First-principles data

Within rev-vdW-DF2, the reaction RuF5* + AlH2* → RuF4* + AlH2F* on Ru(0001) (remark: this method missed its lab check; further bonds break past the saddle) is found to have an Ea relative to separately adsorbed reactants of 0.04 eV.

The recoil ejection of F from the surface of Si(111), with one H on each top Si atom, then modified (H replaced by F: 5.2 per nm²) (kick along the outward normal to the F atom, which has 1 F-Si bond to the surface and is outermost, 1.15 nm² cell at 0 K) was studied in r2SCAN molecular dynamics (remark: not checked against measurements), where its estimated outward kinetic energy Ek retained by the fluorine atom after ejection by a recoil of 6.702 eV equals 0.15 eV and its estimated outward kinetic energy Ek retained by the fluorine atom after ejection by a recoil of 8.368 eV equals 2.10 eV.

monoclinic β-Ga2O3 (C2/m) with 8.33% of the Ga atoms replaced by Ge (3.2×10²¹ cm⁻³) (periodic array of neutral dopants, site beside 4 O, at the undoped r2SCAN lattice, site symmetry m) was studied in r²SCAN (remark: the same calculation in HSE06 missed its lab check; another form is close in energy, and other methods may prefer it), where its spin-orbit correction to the optical effective mass m*_opt in a rigid-band model of the pristine host at equal electron density equals 0.0 %.

O(ads) on Rh(111) precovered with acac (C5H7O2) at 1.3 ligands/nm² (1.57 nm² cell, acac: acetylacetonate) was studied in rev-vdW-DF2 (remark: this method missed its lab check on clean surfaces; the clean surface's cell may differ in width), where its ΔΔE_ads vs. clean surface (positive = weaker binding) equals 0.00 eV.

the cleavage of the Ga–P bond by aqueous OH⁻ in the Ga(OH)2(H2O)-PH2 cluster model of GaP (1 M etchant, +4 explicit H2O, hydrolytic cleavage) was studied in ωB97M-V/C-PCM//B3LYP-D4 (remark: this method missed its lab check; includes the metal's uptake of water; the metal may hold too few waters), where its ΔG of the reactant complex vs. separated reactants (25 °C) equals -72.5 kJ/mol, its Gibbs energy of the intermediate relative to the separated reactants (with the bond broken and no new group other than water on the metal, 25 °C) equals 7.1 kJ/mol and its Gibbs free energy of the product complex relative to the separated reactants at 25 °C equals -73.5 kJ/mol.

Within transition-state theory on ωB97M-V//r2SCAN+rVV10, dicarbonyl(cyclopentadienyl)(ethyl)ruthenium adsorbed on (0001) surface of β-Si3N4 with 6.0 OH and 6.0 NH groups per square nanometre (lateral cell area: 1.50 nm²) (remark: not checked against measurements; the slab has a lower form) is found to have an activation energy for molecular desorption from the Arrhenius equation at 250 °C of 0.64 eV, a log10 of the first-order rate constant for molecular desorption in s⁻¹ at 150 °C of 9.9, a log10 of the first-order rate constant for molecular desorption in s⁻¹ at 250 °C of 11.4, a log10 of the first-order rate constant for molecular desorption in s⁻¹ at 350 °C of 12.4 and a log10 of the first-order rate constant for molecular desorption in s⁻¹ at 450 °C of 13.1.

Within ωB97M-V//ωB97X-D3(BJ), the gas-phase dissociation MoCp(allyl)(CO)⁺ → Mo(allyl)(CO)⁺ + Cp (remark: not checked against measurements; a ground state's spin is unsure) is found to have an energy of dissociation at 0 K of 4.68 eV.

Within RPBE on r2SCAN geometries, glide by [100] on the (011) slip plane of MoSi2 (molybdenum disilicide) (I4/mmm) (slip between atomic layers separated by 0.98 Å) (remark: not checked against measurements) is found to have an unstable stacking fault energy γ_usf with relaxation only normal to the slip plane of 1854 mJ/m².

A Zn atom (bonded to 4 O at 1.87 to 2.07 Å) in glassy InGaZnO4 (quenched structure 7, no defects) was studied in r2SCAN with semicore states (remark: such values missed their lab check; a learned potential made the glass; the sign means little, as η is near 1), where its ⁶⁷Zn C_Q equals 23.5 MHz.

Within r²SCAN, an O atom (bonded to 4 Zn; 2.43 Å from the defect) at an O vacancy (charge 0; the missing O was bonded to 1 In, 1 Ga and 2 Zn; nearest metals Ga at 1.5 Å, Zn at 1.5 Å, Zn at 2.3 Å, In at 2.7 Å and Ga at 3.4 Å) in amorphous In-Ga-Zn-O (In:Ga:Zn = 1:3:2) (remark: not checked against measurements; a learned potential made the glass; with the core hole its sign may differ) is found to have an O 1s binding energy shift in the initial-state approximation, relative to the O mean in the pristine film of -0.29 eV and a ΔEB(O 1s, initial state) with respect to the same site in the defect-free cell of 0.37 eV.

Within RPBE-D3//r2SCAN+rVV10, hexafluorobutadiene adsorbed on a free monolayer of MoS2, with one top S in 16 missing (coverage 0.72 per nm², intact) (remark: not checked against measurements) is found to have an E_ads (negative for stable adsorption) of -0.37 eV.

The (0001) intrinsic stacking fault with ...ABABCACA... stacking in AlN (aluminum nitride) (P6_3mc) (3% out-of-plane compression, with work against the resulting constant stress counted in the energy, periodic array with 48 Å spacing) was studied in HSE06 on r2SCAN geometries (remark: not checked against measurements), where its calculated BGN equals 0.839 eV, its valence band maximum relative to that of the perfect crystal equals 0.090 eV, its ΔEc relative to the perfect crystal (positive = higher in energy) equals -0.749 eV and its calculated reference band gap, defect-free bulk equals 5.702 eV.

B-substituted AlN in the layered hexagonal phase, kept flat, with B at 16.7% cation-site occupancy (epitaxially strained to the (0001) plane of the wurtzite phase at 0% biaxial strain, single Al40B8N48 SQS) was studied in r2SCAN+rVV10 (remark: not checked against measurements), where its lattice parameter a equals 3.018 Å and its cell parameter c equals 4.789 Å.

An O atom (bonded to 3 In and 1 Zn; 3.66 Å from the defect) at interstitial H (charge -1; as H on metal; nearest metals In at 1.8 Å, In at 2.2 Å, Zn at 2.4 Å, In at 2.5 Å and In at 3.1 Å) in amorphous In-Ga-Zn-O (In:Ga:Zn = 4:2:3) was studied in HSE06 on r2SCAN geometries (remark: such values missed their lab check; a learned potential made the glass; usually not the lowest form at this charge), where its ¹⁷O NMR quadrupolar coupling parameter C_Q equals -2.74 MHz.

Within RPBE//rev-vdW-DF2, the reaction Ta(NH2)Cp(CO)* → TaCp(CO)* + NH2* on N-terminated ε-TaN(10-11) (remark: this method puts whole depositions too far uphill) is found to have a reaction energy at infinite separation of the adsorbed species of -0.66 eV.

gaseous Mo(iPr-amd)3 (iPr-amd: N,N'-diisopropylacetamidinato) was studied in PBE0-D3(BJ), where its electric dipole moment equals 0.08 D, its HOMO level equals -4.26 eV, its calculated E_LUMO − E_HOMO equals 4.00 eV, its zero-point energy (ZPE) equals 1927.8 kJ/mol, its S° at T = 298 K equals 978 J/(mol K) and its harmonic wavenumber of the strongest infrared band equals 1576 cm-1.